Calculated properties

| crystal | case | method | remark | γ_surf [J/m^2] |
|---|---|---|---|---|
| α-Si2Sr(001) slab | 9.7 Å thick film | GGA-PBE | doubtful: it includes the strain energy of another functional's geometry | 0.87 |